First-principles data

crystal  symmetry  system  functional  ωp,intra [eV]
RhZn6  Cmmm  -  r²SCAN, from the optical spectrum  5.63
Pd3Ag5  R-3m  -  r²SCAN, from the optical spectrum  6.52
Nb5Sb4  I4/m  -  r²SCAN, from the optical spectrum  2.72
Hf2NbSn  Cmcm  -  r²SCAN, from the optical spectrum  3.15
TiTaMo  I4mm  -  r²SCAN, from the optical spectrum  5.39
La3SiN  Pnma  -  r²SCAN+rVV10, from the optical spectrum  2.43
Ta4GaSi  P4/mcc  -  r²SCAN, from the optical spectrum  3.42
Th2SeI2  R-3m  -  r²SCAN, from the optical spectrum  3.22
MAX-phase Cr2AlC  -  wavelength: 633, thickness: 10  PBEsol, from the optical spectrum  3.96
Ta4Tc  I4/m  -  r²SCAN, from the optical spectrum  5.84
LaGeBi  Cmcm  wavelength: 633, thickness: 10  r²SCAN, from the optical spectrum  4.88
Fe3Al2B2  Cmmm  -  r²SCAN, from the optical spectrum  2.92
Sc2SnSb  Cmcm  -  r²SCAN, from the optical spectrum  2.64
Ho4Ir7Ge6  Im-3m  -  r²SCAN, from the optical spectrum  2.54
NaCl-type ThN  -  -  r²SCAN, from the optical spectrum  6.67
ScHfPd6  P4/mmm  -  r²SCAN, from the optical spectrum  4.01
YB12  Fm-3m  -  r²SCAN, from the optical spectrum  5.36
La4Zn2O  I4/mmm  -  r²SCAN, from the optical spectrum  2.41
ScZr2In  I4/mmm  -  r²SCAN, from the optical spectrum  3.36
Pd3C  R-3c  -  r²SCAN, from the optical spectrum  3.93
Rb3Ga2As2  Immm  wavelength: 1550, thickness: 10  r²SCAN, from the optical spectrum  1.65
Ti5Mo3  Pmm2  -  r²SCAN, from the optical spectrum  4.47
LiTm2Rh3  P-3m1  -  r²SCAN, from the optical spectrum  4.14
Sc3CoRu2  Cmmm  -  r²SCAN, from the optical spectrum  4.23
La2O  P4/mmm  -  r²SCAN, from the optical spectrum  5.46
Y6AlSi2  Immm  -  r²SCAN, from the optical spectrum  1.35
Ti5CuGa3  P6_3/mcm  -  r²SCAN, from the optical spectrum  2.16
MnCo2Ga3  P4/mmm  -  r²SCAN, from the optical spectrum  3.40
Sr2Ta5O9  P4/mmm  -  r²SCAN, from the optical spectrum  3.18
Sc3SiTe2  C2/m  -  r²SCAN, from the optical spectrum  3.29
Fe2Ni3  I4/mmm  -  r²SCAN, from the optical spectrum  6.85
ErCo2Si2  I4/mmm  -  r²SCAN, from the optical spectrum  4.11